Computed values

1. Sn3V4O16 in C2/m, gap: HSE06, wavelength: 589, thickness: 500: r2SCAN with independent particles and HSE06's gap, at long wavelengths long-wavelength refractive index (IPA) 2.00, independent-particle birefringence Δn in the long-wavelength limit 0.077
2. InAl15C4O16 in Pm: r2SCAN meta-GGA density 2.97 g/cc, cohesive energy Ec 6.07 eV per atom